Calculated properties

diamond cubic Si, Mo_{Si} center, charge -1, 1 unpaired electron | HSE06 (partly with r²SCAN force constants) + T-matrix (remark: not checked against measurements; leaves out scattering by the defect's spin or reorientation; from a small supercell, whose images affect the defect strongly; the force constants are rough) | lowest phonon resonance frequency (sharp or broad resonance) in the scattering phase shifts 2.6 THz